{"compound": "wurtzite aluminum nitride", "system": "Ge–Si complex (Ge_Al–Si_Al), charge +1, spin 1/2, about Cs symmetry, nucleus: Al with 4 N at 1.88 to 1.90 Å, 6.21 Å from the atom with the most spin, mean of 2 alike", "method": "HSE06 hybrid DFT", "remark": "this charge is never the stable one; rough, as it's sensitive to the k-mesh; the isotropic part lacks core polarization", "smallest-magnitude principal component of A(²⁷Al) [MHz]": 9.02, "intermediate-magnitude principal component of A(²⁷Al) [MHz]": 9.29, "largest-magnitude principal component of A(²⁷Al) [MHz]": 9.70}
{"compound": "alpha-Al2O3", "space_group": "R-3c", "system": "Hf on Al's site next to Hf on Al's site, charge -1, spin 1/2, about Ci symmetry, nucleus: Al with 6 O at 1.84 to 2.00 Å, 2.91 Å from the atom with the most spin, mean of 2 alike", "method": "HSE06 hybrid DFT", "remark": "the isotropic part lacks core polarization", "smallest-magnitude principal component of A(²⁷Al) [MHz]": 8.53, "intermediate-magnitude principal component of A(²⁷Al) [MHz]": 8.92, "largest-magnitude principal component of A(²⁷Al) [MHz]": 9.88}